DFT results

r²SCAN gives W4Nb2TaNi (#12) (-1% (001) biaxial strain) a lattice constant a of 5.457 Å, a unit-cell parameter b of 8.932 Å, a c of 5.538 Å, a mass density of 15.15 g/cm3, a mean NN distance of 2.729 Å and a d_min(Ta–first shell) of 2.729 Å.
PBEsol+DMFT predicts that Fe2Ca3O5I2 (#139) has a maximum dynamically screened moment of a d shell in the paramagnetic state of 4.619 μB and a maximum short-time (τ = 0) d-shell moment of 4.654 μB.
DFT-LDA predicts that CuBa2O3 (#71) has an average DOS within approximately ±0.2 eV of the Fermi level of 0.111 states/eV per atom.
GGA-PBEsol gives IrTi2WO8 (#35) (uniaxial strain ε = +1.5% along [001]) an average DOS within approximately ±0.4 eV of the Fermi level of 0.231 states/eV per atom, an energy difference ΔE with respect to the unstrained lattice of 1.749 meV atom⁻¹ and a uniaxial stress (+ tensile, − compressive) of 3.570 GPa.
r²SCAN predicts that Au2AgSb (#47) (remark: doubtful) has a mean magnitude of the group velocity on the Fermi surface of 11.17 10⁵ m/s.
vdW-DF3-opt1 gives Hf4BN3 (Pm-3m) a formation energy from the elements of -1.75 eV atom⁻¹.
r²SCAN gives Y4C3 (I-43d) (at 3 GPa) a volume per atom of 16.9 Å^3/atom.
r²SCAN gives Ga2Ni2Y (#70) a volume per atom of 16.6 Å^3/atom.